{"compound": "rhombohedral CaZnAsCl", "space_group": "R-3m, No. 166", "system": "two-dimensional structure, 2 layers thick", "method": "PET-OMAD-S+D3(BJ) (machine-learned potential)", "cleavage energy [J/m2]": 0.4}
{"compound": "monoclinic NbSe2Br2", "space_group": "C2/m, No. 12", "system": "two-dimensional structure, 1L", "method": "r2SCAN+D3(BJ)-ATM", "cleavage energy [J/m2]": 0.2}
{"compound": "TiNbSe", "space_group": "P4/nmm", "system": "sheet, 1 layer", "method": "r2SCAN+D3(BJ)", "cleavage energy [J/m2]": 0.7}
{"compound": "monoclinic In3GaSe4", "space_group": "Cm, No. 8", "system": "two-dimensional structure, 2 layers thick", "method": "r2SCAN+D3(BJ)", "cleavage energy [J/m2]": 0.3}
{"compound": "monoclinic Ta2Pt3S2Se8", "space_group": "C2/m, No. 12", "system": "two-dimensional structure, 1L", "method": "rVV10", "cleavage energy [J/m2]": 0.5}
{"compound": "monoclinic ScSb3Se4Te2", "space_group": "Cm, No. 8", "system": "two-dimensional structure, 2 layers thick", "method": "PET-OMat-S+D3(BJ) (machine-learned potential)", "cleavage energy [J/m2]": 0.5}
{"compound": "Lu2CCl2", "space_group": "R-3m", "system": "sheet, 2 layers", "method": "rev-vdW-DF2", "cleavage energy [J/m2]": 0.2}
{"compound": "HfSn3S5Se3", "space_group": "Pm", "system": "sheet, 1 layer", "method": "HSE06+D3", "cleavage energy [J/m2]": 0.2}
{"compound": "Bi3InSb2Te9", "space_group": "Cm", "system": "sheet, 1 layer", "method": "r2SCAN+D3(BJ)", "cleavage energy [J/m2]": 0.3}
{"compound": "monoclinic InGaS2", "space_group": "Cm, No. 8", "system": "two-dimensional structure, 2 layers thick", "method": "rev-vdW-DF2", "cleavage energy [J/m2]": 0.4}
{"compound": "rhombohedral CdBr2", "space_group": "R-3m, No. 166", "system": "two-dimensional structure, 4 layers thick", "method": "CHGNet 0.3.0+D3(BJ) (machine-learned potential)", "cleavage energy [J/m2]": 0.2}
{"compound": "monoclinic N2S3Cl2", "space_group": "P21, No. 4", "system": "two-dimensional structure, 1L", "method": "HSE06+D3", "cleavage energy [J/m2]": 0.2}
{"compound": "orthorhombic Ga2SeS", "space_group": "Pmn21, No. 31", "system": "two-dimensional structure, 1L", "method": "rVV10", "cleavage energy [J/m2]": 0.3}
{"compound": "trigonal SnGe2Te3", "space_group": "P3m1, No. 156", "system": "two-dimensional structure, 2 layers thick", "method": "DFT (LDA)", "cleavage energy [J/m2]": 1.0}
{"compound": "trigonal ZrSn2S6", "space_group": "P-31m, No. 162", "system": "two-dimensional structure, 2 layers thick", "method": "rVV10", "cleavage energy [J/m2]": 0.3}
{"compound": "InGa3Se4", "space_group": "Cm", "system": "sheet, 1 layer", "method": "SevenNet-l3i5+D3(BJ) (machine-learned potential)", "cleavage energy [J/m2]": 0.3}